crystal  case  functional  remark  result
the aqueous equilibrium [Ni(C2H8N2)2(H2O)2]²⁺ + C2H8N2 ⇌ [Ni(C2H8N2)3]²⁺ + 2 H2O  ligand, in any protonation state: ethylenediamine  PBE0-D3(BJ)/SMD//B3LYP-D4 with no outer waters  the same calculation in ωB97M-V/SMD missed its lab check; the method's mean absolute error on like measurements is 10.0 log units  log₁₀ K_bind (25 °C) 10.4
complexation equilibrium [Sr(H2O)9]²⁺ + C4H4O6²⁻ ⇌ [Sr(C4H4O6)(H2O)6] + 3 H2O in water  ligand, in any protonation state: L-tartrate  ωB97M-V/C-PCM//B3LYP-D4 with no outer waters  the same calculation in ωB97M-V/SMD missed its lab check  log₁₀ K_bind (25 °C) 7.9
equilibrium between [Sc(SO4)(H2O)5]⁺ + SO4²⁻ and [Sc(SO4)2(H2O)4]⁻ + H2O in water  ligand, in any protonation state: sulfate  r²SCAN-D4/SMD//B3LYP-D4 with 12 explicit outer waters  the same calculation in ωB97M-V/SMD missed its lab check; the method's mean absolute error on like measurements is 2.9 log units  log₁₀ K_bind (25 °C) 3.8
binding of C2H3O2⁻ to [Mn(C2H3O2)(H2O)4]⁺ in water to form [Mn(C2H3O2)2(H2O)3] and H2O  ligand, in any protonation state: acetate  ωB97M-V/SMD//B3LYP-D4 with no outer waters  this method missed its lab check; the method's mean absolute error on like measurements is 9.3 log units  log₁₀ K_bind (25 °C) 5.7; standard reaction free energy ΔG° at 25 °C -32.6 kJ/mol
formation of [Rh(NH3)3(H2O)3]³⁺ from [Rh(NH3)2(H2O)4]³⁺ and NH3 in water with loss of H2O  -  ωB97M-V/C-PCM//B3LYP-D4 with no outer waters  the same calculation in ωB97M-V/SMD missed its lab check  log₁₀ K_bind (25 °C) 13.6
[V(H2O)6]³⁺(aq) + C6H4O2²⁻(aq) ⇌ [V(C6H4O2)(H2O)4]⁺(aq) + 2 H2O  ligand, in any protonation state: catecholate  r²SCAN-D4/SMD//B3LYP-D4 with no outer waters  the same calculation in ωB97M-V/SMD missed its lab check; the method's mean absolute error on like measurements is 10.1 log units  log₁₀ K_bind (25 °C) 47.2
conversion of aqueous [Ru(C5H7O2)(H2O)4]²⁺ to [Ru(C5H7O2)2(H2O)2]⁺ with uptake of one C5H7O2⁻ and loss of 2 H2O  ligand, in any protonation state: acetylacetonate  ωB97M-V/C-PCM//B3LYP-D4 with no outer waters  the same calculation in ωB97M-V/SMD missed its lab check  log₁₀ K_bind (25 °C) 30.6
equilibrium [Mn(H2O)6]²⁺ + C10H12N2O8⁴⁻ ⇌ [Mn(C10H12N2O8)(H2O)]²⁻ + 5 H2O in aqueous solution  ligand, in any protonation state: ethylenediaminetetraacetate  ωB97M-V/C-PCM//B3LYP-D4 with no outer waters  the same calculation in ωB97M-V/SMD missed its lab check  log₁₀ K_bind (25 °C) 52.9
the aqueous equilibrium [Rh(H2O)6]³⁺ + CH2N5⁻ ⇌ [Rh(CH3N5)(OH)(H2O)4]²⁺ + H2O  ligand, in any protonation state: 5-aminotetrazolate  PBE0-D3(BJ)/SMD//B3LYP-D4 with no outer waters  the same calculation in ωB97M-V/SMD missed its lab check; the method's mean absolute error on like measurements is 10.0 log units  log₁₀ K_bind (25 °C) 24.4
complexation equilibrium [Hg(H2O)6]²⁺ + Br⁻ ⇌ [HgBr(H2O)5]⁺ + H2O in water  -  r²SCAN-D4/SMD//B3LYP-D4 with 12 explicit outer waters  the same calculation in ωB97M-V/SMD missed its lab check; the method's mean absolute error on like measurements is 2.9 log units  log₁₀ K_bind (25 °C) 8.2
the aqueous equilibrium [Hg(H2O)6]²⁺ + C5H7O2⁻ ⇌ [Hg(C5H7O2)(H2O)3]⁺ + 3 H2O  ligand, in any protonation state: acetylacetonate  LC-ωPBE-D3(BJ)/SMD//B3LYP-D4 with no outer waters  the same calculation in ωB97M-V/SMD missed its lab check; the method's mean absolute error on like measurements is 10.4 log units  log₁₀ K_bind (25 °C) 23.1